Q: What does r2SCAN give for CrAl3 in Pm-3m (at the lattice parameters of CrIr3)?
A: The lowest Γ-point phonon frequency excluding acoustic modes (imaginary reported as negative) is 264.4 cm-1.

Task: estimate the MACE-MPA-0 (machine-learned potential) result for CrMoN2 in P-3m1 (2 GPa).
Answer: mean atomic volume 9.2 A^3/atom

Q: What does PBEsol give for Pt2Ni2SiGe3 in Pm (uniaxial strain ε = +1.2% along [010])?
A: The theoretical E_gap is 0.00 eV.

Task: estimate the PW91 result for fluorite-type CoSi2 in Fm-3m (under biaxial strain of +2.4% in the (001) plane).
Answer: DOS near EF (about ±0.2 eV) 0.362 states/eV per atom, average band velocity magnitude at EF 7.083 10⁵ m/s and total energy per atom referenced to zero strain 8.491 meV atom⁻¹